Benchmark for CaTh(PO4)2 (P21)

Density: calculated: r2SCAN 5.28 g/cm³ | expt.: 5.26 g/cm³ (brabantite, calculated from X-ray cell, unheated)